Simulation summary

compound & symmetry & functional & result \\
\hline
Bi$_{2}$S$_{3}$(100)/GaAs(110) heterojunction & - & r2SCAN+rVV10 with HSE06 band edges & VBO (Bi$_{2}$S$_{3}$ − GaAs) -1.57 eV; CBO (Bi$_{2}$S$_{3}$ − GaAs) -1.25 eV \\
AlInP$_{2}$(100) [zincblende (110)] on CuInS$_{2}$(110) & - & r2SCAN+rVV10 & W$_{sep}$ 1.79 J/m2; shortest distance across the interface 2.24 Å; interface dipole potential 0.110 eV \\
α-GaO(OH) & Pnma & HSE06 & smallest vertical energy difference, up to 5 eV, between the electron band and the next band near the conduction band edge in HSE06 2.29 eV \\
I-42m Cu2CdGeSe4(001) on F-43m ZnSe(100) & - & r2SCAN+rVV10 & W$_{sep}$ 1.03 J/m2; shortest distance across the interface 2.37 Å; interface dipole potential -0.627 eV \\